First-principles data

| Compound | Space group | System | Functional | Remark | Result |
|---|---|---|---|---|---|
| Te on Se's site beside a vacancy of Se across the layer in free-standing monolayer 2H-WSe2 | - | - | HSE06 | not checked against measurements | complex binding energy (neutral pair from neutral constituents, energy cost of separating the pair) -0.08 eV |
| MoSi2 | I4/mmm | substitutional Mo on the Si sublattice paired with a single Si vacancy | PBEsol | not checked against measurements; uses lower magnetic states in which it wasn't relaxed; may not be converged with the cell's size | complex binding energy (Si vacancy and Mo on Si's site, energy cost of separating the pair) 1.89 eV |